Computed values

[r2SCAN+rVV10] Hf(NEtMe)4 adsorbed on bare Co(0001), molecular adsorption, coverage 0.68 nm⁻²: deformation energy of the surface = 0.51 eV, deformation energy of the adsorbate = 1.07 eV, interaction energy of the deformed adsorbate and surface = -4.11 eV, nonlocal dispersion term of the adsorption energy = -1.43 eV
[DD-PBE0 on HSE06 geometries] diamond cubic Si (Fd-3m), Ge on Si's site next to Zn on Si's site, charge 0, spin 1, about Cs symmetry, nucleus: Si with 1 Zn at 2.33 Å and 3 Si at 2.34 Å, 3.98 Å from the atom with the most spin (remark: the ground state is unsure; rough, as it's sensitive to the k-mesh; the isotropic part lacks core polarization): isotropic ²⁹Si hyperfine coupling a = 7.98 MHz, axial ²⁹Si hyperfine coupling b (A∥ = a + 2b) = 0.69 MHz